{"formula": "Cr1 F1 O4 S1 (11-1)", "sg": "#15", "case": "terminated by O over S, O and 2 O", "xc": "r2SCAN+U", "surface energy [J/m2]": 0.68}
{"formula": "B1 aluminum nitride", "case": "Al-on-N antisite", "xc": "r2SCAN with HSE06 band edges", "remark": "further charges may be stable", "transition level above valence band (-1/-2) [eV]": 4.10, "transition level below conduction band (-1/-2) [eV]": 1.96}
{"formula": "Mg1 O3 V1 (111)", "sg": "#63", "case": "terminated by O over O and MgV", "xc": "r2SCAN+U", "surface energy [J/m2]": 0.84}
{"formula": "1T-platinum ditelluride", "case": "single iridium impurity atom", "xc": "r2SCAN+rVV10", "remark": "it replaces Pt", "heat of solution at saturation [eV]": -0.01, "change of volume [Å³ per solute atom]": 0.2}
{"formula": "iron diarsenide", "sg": "#58", "case": "As-site vacancy", "xc": "r2SCAN with HSE06 band edges", "remark": "further charges may be stable", "unpaired electrons (charge +1)": 2, "unpaired electrons (charge -1)": 0.00}
{"formula": "HfO2", "sg": "Pca21", "case": "interstitial Pd, in the growth that favours it most", "xc": "r2SCAN with HSE06 band edges", "remark": "further charges may be stable", "formation energy with Fermi level at valence band top (charge +4) [eV]": -2.17, "formation energy with Fermi level at valence band top (charge +3) [eV]": -0.88, "formation energy with Fermi level at valence band top (charge +2) [eV]": 0.23, "formation energy with Fermi level at valence band top (charge +1) [eV]": 2.70, "formation energy with Fermi level at valence band top (charge 0) [eV]": 5.48, "formation energy with Fermi level at valence band top (charge -1) [eV]": 10.32}
{"formula": "double perovskite NaLa2IrO6 (001)", "case": "terminated by 0.5 O (out of 2 O) over LaO, LaO, 2 O, NaIr, 2 O, LaO, LaO, 2 O and NaIr, from the bulk band edges", "xc": "hybrid DFT (HSE06)", "electron affinity [eV]": 3.61}
{"formula": "FeTi2(PO4)3", "sg": "R-3c", "xc": "DFT (r2SCAN)", "energy above hull [meV/atom]": 21, "cohesive energy [eV/atom]": 5.83, "density [g/cm³]": 3.30}
{"formula": "CrVO4-type indium phosphate", "case": "Zr substitutional on In, in the growth environment that most promotes this defect", "xc": "r2SCAN with HSE06 band edges", "remark": "further charges may be stable", "formation energy with Fermi level at valence band top (charge +1) [eV]": -2.55, "formation energy with Fermi level at valence band top (charge 0) [eV]": 1.03}
{"formula": "K1 O5 P1 Sn1", "sg": "#33", "case": "N substitutional on O, Wyckoff position 4a (0.01, 0.49, 0.42)", "xc": "r2SCAN with HSE06 band edges", "emission width at 300 K (hole capture at charge -1) [eV]": 0.76}
{"formula": "Pd3 Rb2 Se4", "sg": "#70", "case": "Se self-interstitial, in the growth environment that most promotes this defect", "xc": "r2SCAN+rVV10 with HSE06 band edges", "remark": "further charges may be stable", "formation energy with Fermi level in mid gap [eV]": 1.39}
{"formula": "stannite Cu2HgSiTe4", "xc": "r2SCAN+rVV10 with HSE06 band edges", "p type limit above valence band [eV]": -0.08, "n type limit below conduction band [eV]": 0.39}